Calculated properties

* reaction SiOC(CH3)(CHC(CH3)(O))* → acac* + Si* on Ru/Si-terminated CsCl-type RuSi(110), acac: acetylacetonate: RPBE//rev-vdW-DF2 (remark: not checked against measurements) reaction energy (each species adsorbed separately) 0.87 eV
* reaction Co(iPr-amd)2* → Co(CH3CH(CH3)NC(CH2)NCH(CH3)CH3)(iPr-amd)* + H* on Si-terminated CoSi2(111) precovered with 5.4 Cl per nm², 1.49 nm² cell, iPr-amd: N,N'-diisopropylacetamidinate: harmonic transition-state theory on r2SCAN+rVV10//rev-vdW-DF2 (remark: the same calculation in rev-vdW-DF2 missed its lab check on clean surfaces' barriers; may be too fast, as any rise to the separated fragments isn't counted; may be bound too weakly, as this method favours another spin) log10 of the reaction probability per collision from the gas (300 °C, if the layer doesn't block it) -6.3
* alpha-MoCl<sub>2</sub>: rev-vdW-DF2 (remark: not checked against measurements) formation energy -1.1 eV per atom [expt.: formation enthalpy = -67.4 kcal/mol (298 K)]
* Al<sub>8</sub>Mo<sub>3</sub> [C2/m, no. 12], interstitial molybdenum, one host Al atom dislodged from its regular site, lattice angle β of 101°: RPBE + dilute-defect thermodynamics (remark: not checked against measurements) effective formation energy at low temperature (stoichiometric crystal) 5.16 eV
* Zn-site-doped InGaZnO<sub>4</sub> (R3m, Al/(Al + Zn) = 4 at.%, N_Al = 4.9×10²⁰ cm⁻³), crystalline, separate Ga and Zn layers, periodic dopants (q = 0), undoped r2SCAN cell, w/o SOC: TASK on r2SCAN geometries (remark: not checked against measurements) dopant scattering potential for electrons (rms matrix element times cell volume, between states 0.50 Å⁻¹ apart and 0.80 eV from the band edge) 28 eV Å³
* the aqueous cleavage of the Si-O bond of Si(OH)3-OSi(OH)F2 (a cluster model of SiO2) by HF with H3O⁺, 3 further explicit waters, etchant at 1 mol/L, its parts already together, an alternative to the lowest path found, associative path: r2SCAN-D4/SMD//B3LYP-D4 (remark: this method missed its lab check) Gibbs energy barrier at 25 °C (largest rise from the reactants or any minimum reached first) 56.0 kJ/mol
* bare (0001) surface of α-Al<sub>2</sub>O<sub>3</sub>, ordered monolayer of the phosphonic acid C11H23O3P (R-PO(OH)2 → RPO3H* + H*, R = undec-10-enyl, H* on a surface anion), 3.41 molecules per square nanometre, with 2 in the computational cell: rev-vdW-DF2 (remark: this kind of calculation missed its lab check; such tilts were far too large; protons moved, so the layer isn't quite the equation's product; includes a rearrangement of the surface) mean tilt of the tails from the surface normal 50.5 degrees
* CO<sub>2</sub>* → CO* + O* on Ir(111) precovered with 3.9 C/nm², 1.03 nm² surface supercell: harmonic transition-state theory on RPBE//rev-vdW-DF2 (remark: the search may have missed a lower arrangement of the layer; the reactant is unbound in this method, so this means little) log10 of the forward rate constant in s⁻¹ (200 °C) -4.6, log10 of the forward rate constant in s⁻¹ (300 °C) -2.0, log10 of the forward rate constant in s⁻¹ (400 °C) -0.1
* gaseous Fe(acac)2, name: bis(acetylacetonato)iron: ωB97M-V//ωB97X-D3(BJ) (remark: not checked against measurements) vertical ionization energy 7.27 eV, adiabatic ionization energy 6.85 eV
* an isolated pair of neutral Li and Pt atoms, lowest electronic state found, relative to the separate atoms: scalar-relativistic MP2 (remark: not checked against measurements) interaction energy (0.4 Å apart) 726.2 eV, interaction energy (0.45 Å apart) 518.6 eV, interaction energy (0.5 Å apart) 377.4 eV, interaction energy (0.6 Å apart) 210.2 eV
* Ta_W with an adjacent Se vacancy in freestanding single-layer 2H-WSe<sub>2</sub>: r2SCAN+rVV10 + SOC (remark: a carrier spreads over the cell; such values missed their lab check) transition level above valence band (0/-1) 0.36 eV, transition level below conduction band (0/-1) 1.06 eV, transition level relative to the vacuum level (0/-1) -4.73 eV
* the reaction Al(CH3CH(CH2)CH3)(N(CH3)2)* → Al(N(CH3)2)* + CH3CH(CH2)CH3* on Al/Sc-terminated Al3Sc(111): harmonic transition-state theory on RPBE//rev-vdW-DF2 (remark: the barrier may be too low, as DFT didn't follow the whole path) log10 of the forward rate constant in s⁻¹ (200 °C) -2.6, log10 of the forward rate constant in s⁻¹ (300 °C) 0.0, log10 of the forward rate constant in s⁻¹ (400 °C) 1.9, log10 of the backward rate constant in s⁻¹ (300 °C, per site at unit coverages) 2.4
* cluster of 4 Ag atoms on Ru(0001), prior to any reaction with the substrate: DFT (PBEsol) (remark: the same calculation in r2SCAN+rVV10 missed its lab check) energy of the heaped or upright form less the flat-lying form 0.88 eV
* Si substituting for Hf at a (011)-oriented head-to-tail 90° domain wall in ferroelectric orthorhombic HfO<sub>2</sub> (Pca21), twinning by the b/c axis swap (a,c,b), defect in charge state 0 located at (0, 0, 0) in the cell of the nonpolar parent structure, one per 74 Å² of twin wall: HSE06 on r2SCAN+rVV10 geometries (remark: not checked against measurements; the wall slides freely from some places) binding energy to the wall (positive if they attract) 0.591 eV
* gas-phase dissociative electron attachment e⁻ + AlMe2(SiH3) → AlMe2 + SiH3⁻: ωB97M-V//ωB97X-D3(BJ) (remark: not checked against measurements) thermochemical threshold energy at 0 K 1.63 eV
* hydroxylated (0001) face of hexagonal wurtzite ZnO with OH in bridging positions at 5.6 groups per nm², (dimethylamino)trimethylsilane adsorbed, 1.08 nm² surface unit cell: rev-vdW-DF2//r2SCAN+rVV10 (remark: not checked against measurements; includes a rearrangement of the surface; the polar slab has an unscreened field) molecular adsorption energy (negative if bound) -0.62 eV